Crystal	Symmetry	Case	Method	Remark	Surface energy per unit area [J m⁻²]
orthorhombic PtSi2Ti(010) surface	Pmn21	16.7 Å thin film	r2SCAN+SOC	doubtful: it includes the strain energy of another functional's geometry	1.61
Ga2BN2P	Imm2	(100) surface, 9.6 Å film	r2SCAN+rVV10	-	1.43